Computed values

* InN (P63mc) with Si on 1.39% of the In sites (4.5×10²⁰ cm⁻³), periodic array of neutral dopants, at the undoped r2SCAN lattice, site symmetry 3m: DFT-r2SCAN (remark: not checked against measurements) mean NN distance d_NN of Si 1.807 angstrom, length of the shortest bond to silicon 1.805 angstrom, maximum nearest-neighbour distance of Si 1.808 angstrom, displacement Δr of Si relative to the host lattice site 0.01 angstrom, avg. NN bond length of the replaced host atom (undoped) 2.163 angstrom
* BN in the cubic F-43m structure with 6.25% of the N atoms replaced by Si (5.3×10²¹ cm⁻³), periodic array of neutral dopants, at the undoped r2SCAN lattice, site symmetry -43m: DFT-r2SCAN (remark: not checked against measurements; another form is close in energy, and other methods may prefer it) mean NN distance d_NN of Si 1.804 angstrom, displacement Δr of Si relative to the host lattice site 0.00 angstrom, total magnetization per dopant atom 1 μ_B, avg. NN bond length of the replaced host atom (undoped) 1.563 angstrom, mean linear strain ε_lin if the fixed-cell constraint were released 2.189 %, doping-induced linear strain coefficient β (ε = βN) 4.12 Å³
* 2H-MoTe2 (P63/mmc) with Si on 2.08% of the Te sites (5.4×10²⁰ cm⁻³), bulk layered crystal, periodic array of neutral dopants, at the undoped r2SCAN+rVV10 lattice, site symmetry 3m: r2SCAN+rVV10 (remark: not checked against measurements) mean NN distance d_NN of Si 2.498 angstrom, length of the shortest bond to silicon 2.442 angstrom, maximum nearest-neighbour distance of Si 2.668 angstrom, displacement Δr of Si relative to the host lattice site 0.82 angstrom, avg. NN bond length of the replaced host atom (undoped) 2.722 angstrom
* P63mc phase of AlN incorporating 1.3×10²¹ Si atoms per cm³ in place of 2.78% of its Al atoms, periodic array of neutral dopants, at the undoped r2SCAN lattice, site symmetry m: DFT-r2SCAN (remark: not checked against measurements; another form is close in energy, and other methods may prefer it) mean NN distance d_NN of Si 1.837 angstrom, length of the shortest bond to silicon 1.806 angstrom, maximum nearest-neighbour distance of Si 1.924 angstrom, displacement Δr of Si relative to the host lattice site 0.21 angstrom, total magnetization per dopant atom 1 μ_B, avg. NN bond length of the replaced host atom (undoped) 1.891 angstrom
* 2H-MoSe2 (P63/mmc) with Si on 2.08% of the Se sites (6.7×10²⁰ cm⁻³), bulk layered crystal, periodic array of neutral dopants, at the undoped r2SCAN+rVV10 lattice, site symmetry 3m: r2SCAN+rVV10 (remark: not checked against measurements) mean NN distance d_NN of Si 2.487 angstrom, length of the shortest bond to silicon 2.391 angstrom, maximum nearest-neighbour distance of Si 2.775 angstrom, displacement Δr of Si relative to the host lattice site 0.43 angstrom, avg. NN bond length of the replaced host atom (undoped) 2.530 angstrom